First-principles data

F on O's site in Hf7ZrO16 (P-1) (site 2i at 0.24 0.95 0.36, in the growth that favours it most) was studied in r²SCAN with HSE06 band edges (remark: further charges may be stable), where its midgap formation energy equals -1.41 eV. Within r²SCAN with HSE06 band edges, the point defect H_i in ZnGa2SiAs4 (I-42m) (under the most favorable growth conditions for the defect) is found to have a midgap formation energy of 1.84 eV. Within r²SCAN+rVV10 with HSE06 band edges, Ag vacancy in AgCd2GaSe4 (I-42m) (in the growth that favours it most) is found to have a midgap formation energy of 0.38 eV. The point defect O_i in ε-silver vanadium oxide (Δμ from equilibrium with the host's decomposition products) was studied in r²SCAN with HSE06 band edges (remark: further charges may be stable), where its midgap formation energy equals 1.90 eV. Within r²SCAN with HSE06 band edges, the point defect N_O in Y4GeO8 (Pnma) (4c site (0.4, 0.25, 0.31), most favorable growth conditions for this defect) is found to have a midgap formation energy of 2.23 eV. Within r²SCAN with HSE06 band edges, the point defect F_Se in CuBSe2 (Pna2_1) (Wyckoff site 4a, (x, y, z) = (0.11, 0.14, 0.61), atomic chemical potentials minimizing the defect formation energy) is found to have a midgap formation energy of 2.19 eV. The point defect Sb_Se in ScSe2 (C2/m) (4i site, fractional coordinates 0.46, 0, 0.79, growth regime where this defect forms most readily) was studied in r²SCAN with HSE06 band edges (remark: further charges may be stable), where its midgap formation energy equals 2.37 eV. Within r²SCAN with HSE06 band edges, Ba vacancy in Ba2MgGa2P4 (C2/m) (in the growth that favours it most) (remark: further charges may be stable) is found to have a midgap formation energy of 0.29 eV. Within r²SCAN with HSE06 band edges, Li on Mg's site in Cu2MgO4 (I41/a) (in equilibrium with the phases into which the crystal would decompose) is found to have a midgap formation energy of 1.72 eV. Within r²SCAN+rVV10 with HSE06 band edges, the point defect N_Te in HgZn2Te3 (Cc) (Wyckoff site 4a, (x, y, z) = (0.13, 0.26, 0.87), atomic chemical potentials minimizing the defect formation energy) is found to have a midgap formation energy of 2.87 eV. Within r²SCAN+rVV10 with HSE06 band edges, the point defect V_Be in Zn3BeTe4 (I-42m) (under the most favorable growth conditions for the defect) is found to have a midgap formation energy of -0.19 eV. Within r²SCAN with HSE06 band edges, the point defect Sn_In in ordered In1.5Ga0.5O3 (Ia-3) (under the most favorable growth conditions for the defect) (remark: further charges may be stable; Its formation energy is below zero at every Fermi level, so either the crystal takes up this defect in bulk, or a competing phase that would limit it isn't listed) is found to have a midgap formation energy of -1.60 eV. The point defect N_S in CdIn4As4S (R3m) (under the most favorable growth conditions for the defect) was studied in r²SCAN+rVV10 with HSE06 band edges, where its midgap formation energy equals 2.27 eV. C on N's site in CuPN2 (I-42d) (in equilibrium with the phases into which the crystal would decompose) was studied in r²SCAN with HSE06 band edges, where its midgap formation energy equals 1.77 eV. Interstitial S in Hg3ZnS4 (P-43m) (in the growth that favours it most) was studied in r²SCAN+rVV10 with HSE06 band edges (remark: further charges may be stable), where its midgap formation energy equals 1.33 eV. Within r²SCAN+rVV10 with HSE06 band edges, the point defect Se_Zn in ordered ZnTe0.25Se0.75 (R3m) (Wyckoff site 3a, (x, y, z) = (0, 0, 0.49), atomic chemical potentials minimizing the defect formation energy) (remark: further charges may be stable) is found to have a midgap formation energy of 2.78 eV.